DFT results

sapphire (Al<sub>2</sub>O<sub>3</sub>), Li<sub>Al</sub>, in its lowest form at each charge by HSEsol (remark: not checked against measurements) -> transition level ε(0/−) measured from the VBM 1.30 eV, ∂(ε(0/-1) − E<sub>VBM</sub>)/∂P 1 meV/GPa, pressure coefficient of the (0/-1) transition level relative to the conduction band, as depth below the CBM 49 meV/GPa
GaP, C<sub>i</sub> by r²SCAN with HSE06 band edges (remark: a lower state may be missing) -> transition level ε(+/0) measured from the VBM 0.94 eV, transition level ε(+/0) measured down from the CBM 1.32 eV, transition level ε(0/−) measured from the VBM 1.47 eV, transition level ε(0/−) measured down from the CBM 0.79 eV
rhombohedral MoS<sub>2</sub>, Ga<sub>Mo</sub> by hybrid DFT (HSE06) (remark: not checked against measurements) -> transition level ε(0/−) measured from the VBM 0.29 eV, transition level ε(0/−) measured down from the CBM 1.05 eV, transition level ε(−/2−) measured from the VBM 0.75 eV, transition level ε(−/2−) measured down from the CBM 0.59 eV
O_i in amorphous InGaZnO<sub>4</sub> with a low mass density of 5.53 g/cm³, at a site where it rests at charge 0 as a peroxide ion, with O bonded to Zn at 2.09 Å, In at 2.12 Å, and O bonded to Zn at 2.14 Å, In at 2.15 Å by DFT (r2SCAN) (remark: a learned potential made the glass; not checked against measurements, and a related check on crystals missed; one site in one model) -> transition level ε(0/2−) measured from the VBM 0.10 eV
m-O<sub>2</sub>Zr, Si<sub>Zr</sub> by r²SCAN with HSE06 band edges (remark: the host's gap may be too narrow; the carriers probably lie mostly on the host's atoms) -> transition level ε(0/−) measured from the VBM 4.62 eV, transition level ε(0/−) measured down from the CBM 0.58 eV
4H-SiC in P63mc, Be on Si's site, in its lowest form at each charge by DFT (r2SCAN) (remark: not checked against measurements) -> transition level ε(−/2−) measured from the VBM 0.88 eV, ∂(ε(-1/-2) − E<sub>VBM</sub>)/∂P -2 meV/GPa, pressure coefficient of the (-1/-2) transition level relative to the conduction band, as depth below the CBM 4 meV/GPa [observed: SiC (phase not stated): defect level above the valence band = 0.42 eV (for Be, Hall mobility, acceptor, one of two levels of double acceptor, simplified analysis, Hall measurements)]
polar orthorhombic HfO<sub>2</sub> in Pca2<sub>1</sub>, C<sub>O</sub>, on the 4a site with 4 Hf + 3 O neighbours at a mean 2.33 Å by hybrid DFT (HSE06) (remark: an unsure finite-size correction; the host's gap may be too narrow) -> transition level ε(6+/4+) measured from the VBM 2.28 eV, transition level ε(6+/4+) measured down from the CBM 3.79 eV
β-N<sub>4</sub>Si<sub>3</sub> in P6<sub>3</sub>/m, (V<sub>Si</sub>–V<sub>N</sub>) defect complex, in its lowest form at each charge by DD-r²SCAN (remark: not checked against measurements) -> transition level ε(0/−) measured from the VBM 2.00 eV, ∂(ε(0/-1) − E<sub>VBM</sub>)/∂P -84 meV/GPa, pressure coefficient of the (0/-1) transition level relative to the conduction band, as depth below the CBM 98 meV/GPa
S-site As in free-standing 1T-SnS<sub>2</sub> single layer by hybrid DFT (HSE06) (remark: one charge is never the lowest in HSE06 (negative U); such values missed their lab check) -> transition level ε(+/0) measured from the VBM 1.40 eV, transition level ε(+/0) measured down from the CBM 1.12 eV, vacuum-referenced (+1/0) charge transition level -6.04 eV, transition level ε(0/−) measured from the VBM 1.30 eV, transition level ε(0/−) measured down from the CBM 1.22 eV, vacuum-referenced (0/-1) charge transition level -6.14 eV
Si, Ni<sub>Si</sub>, net spin 1 μB at charge -1 and 2 μB at charge -2 by hybrid DFT (HSE06) (remark: the spin is unsure) -> transition level ε(−/2−) measured from the VBM 1.01 eV, transition level ε(−/2−) measured down from the CBM 0.13 eV [observed: Si (Fd-3m): defect level above the valence band = 0.76 eV (for Ni, acceptor, second of two levels), defect level below the conduction band = 0.07 eV (for Ni, substitutional, double acceptor (-/2-), activation enthalpy, DLTS)]
zinc-blende BN, Fe<sub>i</sub> by DD-RSH-CAM (remark: a lower state may be missing; less sure for a partly filled d or f shell; this method missed its lab check) -> transition level ε(2+/+) measured from the VBM 2.84 eV, transition level ε(2+/+) measured down from the CBM 3.70 eV, transition level ε(+/0) measured from the VBM 4.11 eV, transition level ε(+/0) measured down from the CBM 2.43 eV, transition level ε(0/−) measured from the VBM 5.97 eV, transition level ε(0/−) measured down from the CBM 0.58 eV
zinc-blende GeSi, Re<sub>Si</sub>, an ordered alloy, net spin 2 μB at charge +1 and 1 μB at charge 0 by DFT (r2SCAN) (remark: one charge would lose its carrier to a band; this method missed its lab check) -> transition level ε(+/0) measured from the VBM -0.09 eV, transition level ε(+/0) measured down from the CBM 0.87 eV
α-quartz O<sub>2</sub>Si in P3<sub>2</sub>21, Na<sub>i</sub>, net spin 0 μB at charge +1 and 1 μB at charge 0 by DD-r²SCAN (remark: one charge is never the lowest (negative U)) -> transition level ε(+/0) measured from the VBM 9.24 eV, transition level ε(+/0) measured down from the CBM 1.34 eV
hexagonal La<sub>2</sub>O<sub>3</sub> in P-3m1, V<sub>O</sub>, on the O site with 6 La neighbours at a mean 2.73 Å, net spin 1 μB at charge +1 and 0 μB at charge 0 by hybrid DFT (HSE06) -> transition level ε(+/0) measured from the VBM 4.13 eV, transition level ε(+/0) measured down from the CBM 1.11 eV
rutile GeO<sub>2</sub>, (H<sub>i</sub>–N<sub>O</sub>) defect complex, in its lowest form at each charge by DFT (r2SCAN) (remark: one charge would lose its carrier to a band; not checked against measurements) -> transition level ε(+/0) measured from the VBM -0.44 eV, ∂(ε(+1/0) − E<sub>VBM</sub>)/∂P -10 meV/GPa, pressure coefficient of the (+1/0) transition level relative to the conduction band, as depth below the CBM 62 meV/GPa
GaN, Si<sub>N</sub> by r²SCAN with HSE06 band edges (remark: the host's gap may be too narrow; this method missed its lab check) -> transition level ε(2+/+) measured from the VBM 0.73 eV, transition level ε(2+/+) measured down from the CBM 2.48 eV, transition level ε(+/0) measured from the VBM 1.26 eV, transition level ε(+/0) measured down from the CBM 1.95 eV, transition level ε(0/−) measured from the VBM 1.83 eV, transition level ε(0/−) measured down from the CBM 1.39 eV [observed: GaN (P63mc): defect level below the conduction band = 29 meV (for Si, donor, from zero-field 1s-2p transition energy taken as 3/4 of binding energy, magneto-optical 1s-2p+ absorption), defect level below the conduction band = 17 meV (for Si, donor, activation energy, approximate), defect level below the conduction band = 0.4 eV (for Si, deep trap associated with Si, not the shallow donor), defect level above the valence band = 224 meV (for Si, acceptor on N site, low concentration), defect level above the valence band = 0.19 eV (for Si, acceptor, N site)]
I_Te in free-standing monolayer 2H-MoTe<sub>2</sub> by dielectric-dependent range-separated hybrid r²SCAN (remark: such values missed their lab check) -> transition level ε(+/0) measured from the VBM 1.10 eV, transition level ε(+/0) measured down from the CBM 0.81 eV, vacuum-referenced (+1/0) charge transition level -4.30 eV, transition level ε(0/−) measured from the VBM 1.65 eV, transition level ε(0/−) measured down from the CBM 0.25 eV, vacuum-referenced (0/-1) charge transition level -3.75 eV
GeSi<sub>3</sub> in P-4m2, vanadium-on-Si substitution, an ordered alloy, on the 2g site with 2 Si + 2 Ge neighbours at a mean 2.38 Å by DD-RSH-CAM (remark: may be too deep; less sure for a partly filled d or f shell; this method missed its lab check) -> transition level ε(0/−) measured from the VBM 0.26 eV, transition level ε(0/−) measured down from the CBM 0.63 eV
wurtzite AlN in P63mc, Ru on Al's site by r²SCAN with HSE06 band edges (remark: less sure for a partly filled d or f shell; a charge may not be stable; an unsure finite-size correction; the host's gap may be too narrow) -> transition level ε(2−/3−) measured from the VBM 5.53 eV, transition level ε(2−/3−) measured down from the CBM 0.07 eV
tetragonal BaO<sub>3</sub>Ti in P4mm, Ru<sub>Ba</sub> by DD-RSH-CAM (remark: the perfect host is probably unstable at 0 K; less sure for a partly filled d or f shell) -> transition level ε(5+/2+) measured from the VBM 1.49 eV, transition level ε(5+/2+) measured down from the CBM 2.86 eV, transition level ε(0/−) measured from the VBM 3.43 eV, transition level ε(0/−) measured down from the CBM 0.93 eV
bixbyite In2O3 in Ia-3, Si on In's site next to interstitial O, in its lowest form at each charge by DFT (r2SCAN) (remark: one charge would lose its carrier to a band; not checked against measurements) -> transition level ε(2+/+) measured from the VBM 0.00 eV, ∂(ε(+2/+1) − E<sub>VBM</sub>)/∂P -5 meV/GPa, pressure coefficient of the (+2/+1) transition level relative to the conduction band, as depth below the CBM 39 meV/GPa